DFT results

PBE+D3 gives the (11-20) surface of NaLuS2 (R-3m) (3.8 Å film) an ionization energy of 5.56 eV.
DFT (PBEsol) gives the (110) face of tetragonal FeCoNiAl (P4mm, no. 99) (4.1-Å-thick slab) a magnetic moment per atom of 1.05 μB/atom.
DFT (PBE) predicts that the (100) face of tetragonal Sr2HfTiO6 (I4/m, no. 87) (8.5-Å-thick slab) has an ionization energy of 6.01 eV.
PBEsol+D3 predicts that the neutral V_P defect (next to 1 Al and 3 Ga) in rhombohedral ordered Ga0.5Al0.5P (R3m, no. 160) (32-atom simulation cell, with respect to the elemental phases) (remark: doubtful: it includes the strain energy of another functional's geometry) has a ΔE_f of 3.38 eV.
RPBE predicts that a (001) film of HfO2 (about 8 Å thick) has an ionization energy of 5.05 eV.
DFT (r2SCAN) gives the (010) face of orthorhombic Ga3AsN2 (Cmc21, no. 36) (8.9-Å-thick slab) an ionization energy of 5.41 eV.
DFT-LDA predicts that vacancy-ordered double perovskite Rb2SnCl6 (Fm-3m, no. 225) (remark: doubtful: it includes the strain energy of another functional's geometry) has a heat of formation of -1.69 eV/atom. When Rb2SnCl6 (Fm-3m) is measured, the formation enthalpy is -1529 kJ/mol (single crystal, 298 K).
DFT (PBE) gives the (111) face of cuprite (Cu2O) (12.2-Å-thick slab) (remark: doubtful: it includes the strain energy of another functional's geometry) a surface energy per unit area of 0.69 J m⁻².